Simulation summary

Ti3CrSe8 (P-3m1) was studied in PBEsol+DMFT, where its largest persistent d-electron local moment in the paramagnet equals 2.959 μ_B and its largest instantaneous d-electron local moment equals 3.241 μ_B.

Ca2O8Ru3 (#12) was studied in HSEsol (remark: doubtful: the cell isn't fully relaxed), where its V/N equals 12 Å³ per atom.

Within GGA-PBEsol, MnNi4Pd2Pt (#123) is found to have a polycrystalline longitudinal elastic wave velocity vl of 5.228 km s⁻¹, a polycrystalline shear wave velocity of 2.744 km s⁻¹ and a Debye temperature (elastic) of 394.5 K.

Ag5Hf2 (#139) was studied in r²SCAN, where its V/N equals 19 Å³ per atom.

Within rev-vdW-DF2, Cu5Ta (#189) is found to have a V/N of 13 Å³ per atom.

Within r2SCAN+D3(BJ), CdBi2S4 (R-3m) (+1.5% uniaxial strain along [1-100], other dimensions held) is found to have a hole conductivity effective mass (directional harmonic mean) of 1.970 m_e, an E_strain of 1.480 meV per atom and a σ (uniaxial, tension positive) of 1.423 GPa.

O4SbY (#141) was studied in r²SCAN, where its V/N equals 15 Å³ per atom.

AgHfPd (#107) (+1% [110] uniaxial strain) was studied in vdW-DF2, where its theoretical bandgap energy equals 0.0 eV.

Within GGA-PBEsol, Ag2S2TeTi (#36) is found to have a V/N of 24 Å³ per atom.

Cu4Lu (#87) was studied in r²SCAN, where its mass density equals 10.04 g/cm³, its average nearest-neighbor distance equals 2.488 angstrom, its cell length a equals 5.944 angstrom, its lattice parameter c equals 4.018 angstrom and its avg. NN distance at the Cu site (12 neighbors) equals 2.720 angstrom.

Within RS-DDH, NaFeF6 (R-3) is found to have a net spin moment of 0.4 μB/atom.

Na2Se5 (#12) (under +1.5% shear between [001] and [010]) was studied in r²SCAN, where its median photon energy hν for optical transitions equals 2.714 eV, its E_strain equals 0.063 meV per atom and its shearing stress (τ) equals 0.058 GPa.